First-principles data

Q: What does r²SCAN give for HfSi3 in Pmma?
A: The crystal density is 5.90 g/cm³, the formation energy ΔE_cp relative to the most competing phases is 147 meV/atom, the cohesive energy is 5.37 eV atom⁻¹ and the DOS at the Fermi level is 0.34 per eV per atom.

Q: What does r²SCAN+rVV10 give for Zn4InP5 in P2/m?
A: The crystal density is 4.47 g/cm³, the formation energy ΔE_cp relative to the most competing phases is 29 meV/atom and the cohesive energy is 2.97 eV atom⁻¹.

Q: What does r²SCAN give for VMn2Pd3 in #38?
A: The crystal density is 9.00 g/cm³, the formation energy ΔE_cp relative to the most competing phases is 119 meV/atom, the cohesive energy is 4.24 eV atom⁻¹ and the DOS at the Fermi level is 0.53 per eV per atom.

Q: What does r²SCAN give for Sr2In3N2 in #10?
A: The crystal density is 6.16 g/cm³, the formation energy ΔE_cp relative to the most competing phases is 40 meV/atom, the cohesive energy is 3.44 eV atom⁻¹ and the DOS at the Fermi level is 0.10 per eV per atom.

Task: estimate the r²SCAN result for SrV3In5 in #2.
Answer: crystal density 6.25 g/cm³, formation energy ΔE_cp relative to the most competing phases 83 meV/atom, cohesive energy 3.26 eV atom⁻¹ and DOS at the Fermi level 0.61 per eV per atom

Task: estimate the r²SCAN result for BaFe12O19 in #186.
Answer: crystal density 5.34 g/cm³, formation energy ΔE_cp relative to the most competing phases 6 meV/atom and cohesive energy 5.29 eV atom⁻¹
In the lab, BaFe12O19 (magnetoplumbite, P63/mmc) shows a density of 5.3 g/cm³ (298 K).

Q: What does r²SCAN give for HfTi8PbSi2C6 in R3m?
A: The crystal density is 6.42 g/cm³, the formation energy ΔE_cp relative to the most competing phases is 36 meV/atom, the cohesive energy is 6.52 eV atom⁻¹ and the DOS at the Fermi level is 0.33 per eV per atom.

Q: What does r²SCAN give for VCuSi2 in #194?
A: The crystal density is 5.57 g/cm³, the formation energy ΔE_cp relative to the most competing phases is 343 meV/atom, the cohesive energy is 4.49 eV atom⁻¹ and the DOS at the Fermi level is 0.47 per eV per atom.

Q: What does r²SCAN+U give for W2O5 in #10?
A: The crystal density is 7.89 g/cm³, the formation energy ΔE_cp relative to the most competing phases is 46 meV/atom and the DOS at the Fermi level is 0.13 per eV per atom.

Task: estimate the r²SCAN+rVV10 result for PdSe in R-3m.
Answer: crystal density 7.96 g/cm³, cohesive energy 3.81 eV atom⁻¹ and DOS at the Fermi level 0.537 per eV per atom
As measured, PdSe (P42/m) has a density of 7.8 g/cm³.

Task: estimate the r²SCAN+rVV10 result for ZnGaSe2 in I-42m.
Answer: crystal density 4.91 g/cm³, formation energy ΔE_cp relative to the most competing phases 242 meV/atom, cohesive energy 3.04 eV atom⁻¹ and DOS at the Fermi level 0.03 per eV per atom

Task: estimate the r²SCAN+U+rVV10 result for LaFeSnO5 in Pna21.
Answer: crystal density 6.25 g/cm³ and formation energy ΔE_cp relative to the most competing phases 43 meV/atom